A neutral H interstitial in Ti4Co7Ge6 [Im-3m] (34-atom cell, from the pure elements) was studied in MS1 (remark: doubtful: it includes the strain energy of another functional's geometry), where its formation energy equals 0.47 eV.
Neutral V_Ta (site 1 of 2) in tantalum niobium phosphide Ta3Nb5P8 [Amm2, #38] (32-atom simulation cell, with respect to the elemental phases) was studied in r²SCAN+D3(BJ)-ATM, where its formation energy equals 4.70 eV.
Within DFT (PBEsol), neutral Ga_i in indium gallium nitride In6GaN7 [Imm2, #44] (28-atom simulation cell, with respect to the elemental phases) is found to have a formation energy of 3.89 eV.
Within r²SCAN+D3(BJ), neutral V_Rh in a sheet of bismuth rhodium bromide BiRhBr6 (32-atom simulation cell, with respect to the elemental phases) (remark: doubtful: it includes the strain energy of another functional's geometry) is found to have a formation energy of 3.53 eV.
Within r2SCAN meta-GGA, a neutral As-on-Cu antisite in BaCuAs [P63/mmc] (24-atom cell, from the pure elements) is found to have a formation energy of 0.01 eV.
Neutral C_Cl in C2ClN2NiRb [I4/mmm, #139] (28-atom simulation cell, with respect to the elemental phases) was studied in SevenNet-l3i5 (machine-learned potential), where its formation energy equals 6.81 eV.
Neutral Ga_i in GaIn3P3Sb [Amm2, #38] (32-atom simulation cell, with respect to the elemental phases) was studied in DFT (PBEsol), where its formation energy equals 2.01 eV.
Within r²SCAN-L, neutral S_Mo (next to 6 S) in Mo3Re2S7Te3 [Cm, #8] (30-atom simulation cell, with respect to the elemental phases) (remark: doubtful: it includes the strain energy of another functional's geometry) is found to have a formation energy of 5.81 eV.